First-principles data

Calculations on MnSiF6 [P312] with PET-OMat, quasi-harmonic to first order (on a structure that the potential relaxed and DFT didn't) yield a mean linear thermal expansion at 300 K by a learned potential of 11.4 10⁻⁶/K, a mean linear thermal expansion from 300 to 1000 K by a learned potential of 13.2 10⁻⁶/K, a mean Grüneisen parameter at 300 K by a learned potential of 0.72, a thermal expansion along a at 300 K by a learned potential of 14.9 10⁻⁶/K, a thermal expansion along b at 300 K by a learned potential of 14.9 10⁻⁶/K and a thermal expansion along c at 300 K by a learned potential of 4.3 10⁻⁶/K.
Calculations on HfAu2 [I4/mmm] with r²SCAN yield a net moment of 0.06 μB per atom.
With r²SCAN, we obtain for the cobalt beryllium silicide CoBeSi [I4mm] a largest atomic moment of 0.65 μB, a magnetisation of 0.00 T, a size of the spin polarisation at Fermi level of 0.0 % and a lead of parallel spins over the best other order of -10 meV per magnetic atom.
With optB86b-vdW, we obtain for the thulium telluride TmTe3 [Cmcm] an energy of formation of -0.89 eV per atom.
Calculations on the potassium nickel selenide K2Ni3Se4 [Fddd] with GGA-PBE yield a volume of 24.3 Å³ per atom.
With r2SCAN+U, Reuss's bound at 300 K, we obtain for the cesium lead manganese fluoride Cs2PbMnF6 [Fm-3m] a Reuss bulk modulus at 300 K by r2SCAN+U of 52.9 GPa.
With HSE06, we obtain for LaThTe2Cl3 [P4/nmm] a calculated least direct gap of 0.92 eV.
Calculations on the beryllium chromium oxide BeCrO4 [I-4] with r2SCAN+U yield a density of 2.34 g/cm³ and an energy above competing phases of 16 meV/atom.
With PBE linear response, we obtain for inverse Heusler Fe2CoSi (transition: Curie) a Curie-Weiss temperature by linear response of 1036 K, a magnon bandwidth by linear response of 908 meV and a spin-wave stiffness by linear response of 578 meV Å².
With GGA-PBE, we obtain for NiS2 [Pbca] a calculated least direct gap of 0.82 eV.
Calculations on the cadmium vanadium fluoride CdVF4 [Cmmm] (start: HSE06) with spin-polarised G₀W₀@HSE06 yield a margin from the conduction edge up to the lowest empty d level by G0W0 from HSE06 of 4.00 eV.
With r²SCAN, we obtain for the strontium rhodium fluoride SrRhF6 [R-3] (remark: the magnetic order is undecided) a largest atomic moment of 0.59 μB, a magnetisation of 0.09 T and a lead of parallel spins over the best other order of 0.2 meV per magnetic atom.
Calculations on defect chalcopyrite HgIn2Te4 [I-4] with HSEsol yield a calculated band gap of 1.28 eV. Experiment gives it a band gap of 0.86 eV (defect chalcopyrite (uncertain), 298 K).
With r²SCAN, we obtain for HoOsGa3 intermetallic [Pm-3m] (remark: 4f moments left out) a net moment of 0.00 μB per atom.
With r2SCAN+rVV10, we obtain for the barium zirconium telluride BaZrTe3 [Pnma] a volume of 34.5 Å³ per atom.
Calculations on Hf2InC MAX phase [P63/mmc] (wavelength: 633, thickness: 10) with r2SCAN, from the optical spectrum yield a plasma energy of the free electrons of 4.20 eV.
Calculations on HfRhSn intermetallic [P-62c] with r²SCAN yield a net moment of 0.00 μB per atom.
With HSEsol, we obtain for the barium aluminum selenide Ba2Al6Se11 [P1] a volume of 26.4 Å³ per atom.
With r²SCAN, we obtain for BeB2C2 [Pm] a density of 2.29 g/cm³, an energy above competing phases of 20 meV/atom and a cohesive energy of 6.41 eV/atom.
With HSE06, we obtain for the lead gold fluoride PbAu2F8 [I422] a net moment of 0.00 μB per atom.
Calculations on Mn3Pd11 intermetallic [Cmmm] with GGA-PBE yield a net moment of 0.33 μB per atom.
Calculations on YRh3 [R-3m] with GGA-PBE yield a shear modulus of 54 GPa and a Young's modulus of 147 GPa.
With GGA-PBE, we obtain for WSi2N4 [P63/mmc] an energy of formation of -0.90 eV per atom.
Calculations on the cobalt germanide Co8Ge [R-3] with r²SCAN yield an energy of formation of 0.01 eV per atom.